r2SCAN+rVV10 run on VPtSSe3 [Pm, monoclinic] finished: largest local spin magnetic moment μ_spin = 1.284 μ_B
DFT (PBEsol) run on Fe-Co-Pt compound Fe3Co2Pt7 [P-4m2, tetragonal] finished: net magnetization = 1.2 μ_B/atom
DFT (PBEsol) run on LiBaH3 [Pm-3m] finished: ν_VRH = 0.119, polycrystalline longitudinal elastic wave velocity vl = 4.995 km s⁻¹, polycrystalline shear wave velocity = 3.285 km s⁻¹, Debye temperature ΘD from the average sound velocity = 462.8 K
DFT (PBE) run on ordered Ge0.5Si0.5O2 [Cmmm, orthorhombic] (remark: without LO-TO splitting) finished: highest Γ-point phonon frequency = 846 cm-1
DFT (PBE) run on Ni-Pd compound NiPd [R-3m, rhombohedral] finished: atomic volume = 13 A^3/atom
PET-OMAD-S (machine-learned potential) run on CdZn4S4Te [R3m, rhombohedral] finished: atomic volume = 22 A^3/atom
DFT (PBE) run on TiSnAs2Se2 [Imm2] finished: atomic volume = 22 A^3/atom
rVV10 run on MgGe2Br6 [P-3m1, trigonal], cell parameters taken from CdGe2Br6 finished: mean NN distance = 2.828 Å, average distance from the Mg site to its 6 nearest neighbors = 2.755 Å